According to PBEsol, rhombohedral Ni3CoLu2 (R-3m) has an elastic constant C13 of 100.9 GPa, an elastic constant C33 of 252.1 GPa, an elastic constant C44 of 55.35 GPa, a largest spin moment on one atom of 0.345 μB, a Poisson's ratio (Hill average) of 0.321 and a longitudinal speed of sound in a polycrystal of 4.459 km/s.

At the PBEsol level, trigonal PbTlYI6 (P312) shows an elastic constant C13 of 10.21 GPa, an elastic constant C33 of 14.48 GPa, an elastic constant C44 of 5.77 GPa, a Poisson's ratio (Hill average) of 0.360, a longitudinal speed of sound in a polycrystal of 1.939 km/s and a transverse speed of sound in a polycrystal of 0.907 km/s.

At the PBEsol level, rhombohedral HgMgLi2F6 (R3) shows an elastic constant C13 of 31.99 GPa, an elastic constant C33 of 72.25 GPa, an elastic constant C44 of 21.31 GPa, a Poisson's ratio (Hill average) of 0.307, a longitudinal speed of sound in a polycrystal of 4.040 km/s and a transverse speed of sound in a polycrystal of 2.133 km/s.

According to rVV10, SnZr2S3Se3 (P3m1) has an elastic constant C13 of 12.41 GPa, an elastic constant C33 of 39.77 GPa, an elastic constant C44 of 8.97 GPa and a Poisson's ratio (Hill average) of 0.257.

According to PBEsol, tetragonal Sn2CdMgP4 (I-4) has an elastic constant C13 of 51.07 GPa, an elastic constant C33 of 84.44 GPa, an elastic constant C44 of 38.10 GPa, a Poisson's ratio (Hill average) of 0.307, a longitudinal speed of sound in a polycrystal of 4.900 km/s and a transverse speed of sound in a polycrystal of 2.585 km/s.

According to PBEsol, tetragonal CuNb (P4/mmm) has an elastic constant C13 of 145.6 GPa, an elastic constant C33 of 260.1 GPa, an elastic constant C44 of 114.5 GPa, a Drude plasma energy (mean over directions) of 7.594 eV, a Drude plasma energy (in the basal plane) of 8.453 eV and a Drude plasma energy (along c) of 5.486 eV.

According to HISS, KNaAsH (P3m1) has an elastic constant C13 of 3.24 GPa, an elastic constant C33 of 28.30 GPa, an elastic constant C44 of 3.73 GPa, a Poisson's ratio (Hill average) of 0.288, a longitudinal speed of sound in a polycrystal of 3.500 km/s and a transverse speed of sound in a polycrystal of 1.910 km/s.

According to BEEF-vdW, trigonal ordered ZrS0.5Se1.5 (P-3m1) has an elastic constant C13 of 3.16 GPa, an elastic constant C33 of 15.11 GPa, an elastic constant C44 of 3.50 GPa and a Poisson's ratio (Hill average) of 0.223.

According to PBEsol, tetragonal Al2GaLu2N5 (I-4m2) has an elastic constant C13 of 136.6 GPa, an elastic constant C33 of 199.8 GPa, an elastic constant C44 of 47.34 GPa, a Poisson's ratio (Hill average) of 0.355, a longitudinal speed of sound in a polycrystal of 5.712 km/s and a transverse speed of sound in a polycrystal of 2.708 km/s.

At the PBEsol level, tetragonal ScBiO2S (P4mm) shows an elastic constant C13 of 72.78 GPa, an elastic constant C33 of 121.1 GPa, an elastic constant C44 of 9.89 GPa and a Poisson's ratio (Hill average) of 0.375.

According to PBEsol, tetragonal IrNbTa2 (P4/mmm) has an elastic constant C13 of 196.3 GPa, an elastic constant C33 of 338.1 GPa, an elastic constant C44 of 84.67 GPa, a Poisson's ratio (Hill average) of 0.336, a longitudinal speed of sound in a polycrystal of 4.772 km/s and a transverse speed of sound in a polycrystal of 2.372 km/s.

At the rVV10 level, trigonal PtSn2Se6 (P-31m) shows an elastic constant C13 of 20.48 GPa, an elastic constant C33 of 29.22 GPa, an elastic constant C44 of 7.71 GPa and a Poisson's ratio (Hill average) of 0.287.